1. NiGe(BO3)2 [R-3]: r²SCAN+U lowest optical vibration at Γ 236 cm⁻¹
2. GdNbO4 [C2/c]: r2SCAN lowest optical vibration at Γ 116 cm⁻¹